[r²SCAN+U] rhombohedral MgNi4O8 (R-3m, #166): V/N = 10.4 Å^3/atom
[DFT (PBEsol)] monoclinic Zr2PdPt6Au (C2/m, #12): V/N = 15.9 Å^3/atom
[r²SCAN+rVV10] wurtz-stannite Ag2CdGeSe4: V/N = 25.9 Å^3/atom
[r²SCAN+rVV10] tetragonal BaSr2RhBO2N (P4/nmm, #129): V/N = 16.6 Å^3/atom
[DFT (r2SCAN)] triclinic Ag2CuPO4 (P1, #1): V/N = 12.7 Å^3/atom
[DFT (r2SCAN)] triclinic Sc2HfO5 (P-1, #2): V/N = 11.6 Å^3/atom
[r²SCAN+D4] Bi3MoO6Cl3 (C2/m): V/N = 17.3 Å^3/atom
[r²SCAN+rVV10] monoclinic Li4ZnGe2TeSe6 (Cc, #9): V/N = 24.0 Å^3/atom
[r²SCAN+rVV10] triclinic ordered K0.5Na0.5H2N3O9 (P1, #1): V/N = 11.9 Å^3/atom
[DFT (r2SCAN)] CuCo2InS4 (I-42m): V/N = 19.5 Å^3/atom
[DFT (r2SCAN)] monoclinic Ni3IrPt2 (C2/m, #12): V/N = 13.2 Å^3/atom
[r²SCAN+rVV10] orthorhombic Zn5S3F4 (C222_1, #20): V/N = 15.1 Å^3/atom
[DFT (r2SCAN)] orthorhombic YNiGe (Pnma, #62): V/N = 17.6 Å^3/atom
[DFT (r2SCAN)] CaPbMg14Te16 (Pmm2): V/N = 35.2 Å^3/atom
[DFT (r2SCAN)] cubic Mo3Pd25In4 (Pm-3m, #221): V/N = 15.4 Å^3/atom
[DFT (r2SCAN)] Li2GdScNb20O32 (P1): V/N = 13.0 Å^3/atom
[r²SCAN+rVV10] CaY2Sb2Te (I4/mmm): V/N = 30.3 Å^3/atom
[DFT (r2SCAN)] triclinic LiIn7Ge7O24(SO4) (P1, #1): V/N = 12.7 Å^3/atom
[DFT (r2SCAN)] orthorhombic Co23OsPt8 (Amm2, #38): V/N = 12.1 Å^3/atom
[DFT (r2SCAN)] rhombohedral CaCd2ZnO4 (R-3m, #166): V/N = 12.3 Å^3/atom
[DFT (r2SCAN)] La3Hf4N8 (R-3m): V/N = 14.8 Å^3/atom
[HSEsol] rhombohedral Cs14TlAg7In6Cl42 (R-3, #148): V/N = 28.2 Å^3/atom
[DFT (r2SCAN)] monoclinic Ag7Ga6Te13 (C2, #5): V/N = 30.7 Å^3/atom
[DFT (r2SCAN)] pyrochlore lanthanum hafnate: V/N = 14.2 Å^3/atom
[DFT (PBEsol)] orthorhombic Li4Ta3W4Re3N16 (Amm2, #38): V/N = 9.8 Å^3/atom
[DFT (r2SCAN)] HgAl9 (P4/nmm), no spin: V/N = 17.0 Å^3/atom
[DFT (r2SCAN)] Rh2In2Sn (P-3m1): V/N = 19.1 Å^3/atom
[DFT (r2SCAN)] tetragonal MgGa2SnN4 (P-42_1c, #114): V/N = 12.6 Å^3/atom
[DFT (r2SCAN)] monoclinic LaYO2(O2) (P2_1/m, #11): V/N = 14.2 Å^3/atom
[DFT (r2SCAN)] trigonal SnGeO3 (P-31m, #162): V/N = 20.9 Å^3/atom
[r²SCAN+rVV10] NaFe2SbO4(SO4)2 (P-1): V/N = 13.1 Å^3/atom
[DFT (r2SCAN)] NiIn2 (Fddd): V/N = 18.3 Å^3/atom